First-principles data

[HSE06 ΔSCF on r2SCAN geometries] zinc-blende gallium phosphide [F-43m, cubic], Cd–O defect pair (Cd_Ga–O_P), charge 0, atom: Cd with 3 P at 2.50 Å and 1 O at 2.59 Å, part of the defect (remark: such values missed their lab check, which had only other elements; one k-point can split like atoms by about 0.3 eV): ΔEB(Cd 3d) relative to Cd_Ga (q = -1) = 0.85 eV
[r2SCAN ΔSCF] zinc-blende cadmium telluride, Na–vacancy defect pair (Na_Cd–V_Cd), charge -1, atom: Cd with 3 Te at 2.76 to 2.78 Å, 5.1 Å from the defect (remark: such values missed their lab check, which had only other elements): Cd 3d core-level shift relative to the perfect crystal = 0.36 eV, Cd 3d initial-state CLS vs. defect-free bulk = 0.29 eV, core-hole screening component of the cadmium 3d XPS chemical shift vs. the defect-free crystal = 0.07 eV